DFT results

Sc3CuIn2 in P4/mmm by PBEsol -> density of states within about 0.4 eV of the Fermi energy 0.796 states/eV per atom, spin polarisation in the vicinity of the Fermi level 1.52 %, largest on-site spin moment 0.168 Bohr magnetons
NiPtPd8Bi2 intermetallic in C2/m, no. 12 by BEEF-vdW -> density of states within about 0.4 eV of the Fermi energy 0.947 states/eV per atom, energy of mixing ΔE_mix (reference states: PtPd4Bi and NiPd4Bi, both in space group C2/m) -0.632 meV per atom
LaAuAl intermetallic in Imm2, no. 44, in the LaZnAl lattice by rVV10 -> density of states within about 0.4 eV of the Fermi energy 0.645 states/eV per atom
Ti3CoIr2Al6 intermetallic in Cmmm, no. 65, 20 GPa by PBEsol -> density of states within about 0.4 eV of the Fermi energy 0.583 states/eV per atom